DFT results

compound & symmetry & system & method & remark & result \\
\hline
CoSnNb2O8 & C2/m & - & a learned potential, harmonic, on a structure that the potential relaxed and DFT didn't & - & lowest optical phonon at Γ (negative if imaginary) by a learned potential 71 cm⁻¹; highest phonon at Γ without the LO shift by a learned potential 828 cm⁻¹; lowest phonon among the waves that double the cell (negative if imaginary) by a learned potential 52 cm⁻¹; most imaginary phonon (negative, or 0 if there is none) by a learned potential 0 cm⁻¹; top of the phonon spectrum by a learned potential 852 cm⁻¹; mean phonon frequency by a learned potential 379 cm⁻¹ \\
Cu4Al7TiS16 & R-3m & - & r2SCAN & - & volume 17.4 Å³ per atom \\
Y4Rh3PtSbTe3 & R3m & (01-12) surface & r²SCAN+rVV10 & may be polar & surface energy 1.26 J/m² \\
Cs2In2TeS3 & C2/c & - & r²SCAN+rVV10 & - & formation energy -1.10 eV per atom \\
Pd5CuBe3 & I4mm & - & r2SCAN & - & bulk modulus 182 GPa \\
ZrPd2Pt & P4/mmm & - & r2SCAN & - & calculated band gap 0.00 eV \\
Ta6O & P-1 & - & r2SCAN & - & shear modulus 87 GPa; Young's modulus 232 GPa \\
Hg2CdSeS2 & Cmc21 & - & r²SCAN+rVV10 & - & shear modulus 14 GPa; Young's modulus 38 GPa \\
TmCuO3 & Pnma & - & an independent-particle absorption spectrum (r²SCAN+U+rVV10) & - & limiting solar efficiency of a film 30 nm thick 25.0 % \\
Th2Ni2InBi & R3m & - & r2SCAN & - & density 10.38 g/cm³; energy above competing phases 4 meV/atom; cohesive energy 4.91 eV/atom \\
RbKHfTaON3 & Pbca & - & r2SCAN & - & density 5.85 g/cm³; energy above competing phases 65 meV/atom; cohesive energy 5.72 eV/atom \\
Hf3ZrO8 & P-42m & - & PBEsol & - & formation energy -3.51 eV per atom \\